First-principles data

When an O atom (bonded to 1 In, 1 Ga and 1 Zn; to 1 In, 2 Ga and 1 Zn without the defect; 3.65 Å from the defect) at an O vacancy (charge +2; the missing O was bonded to 1 In, 1 Ga and 2 Zn; nearest metals Zn at 1.8 Å, Zn at 1.8 Å, Ga at 2.7 Å, In at 3.0 Å and Zn at 3.0 Å) in InGaZnO4 quenched into the amorphous state at 3 K ps⁻¹ is calculated with r²SCAN (remark: such values missed their lab check; a learned potential made the glass; includes a lasting rearrangement of the glass; the sign means little, as η is near 1), the quadrupole coupling C_Q of ¹⁷O is 3.00 MHz and the field-gradient asymmetry η is 0.91.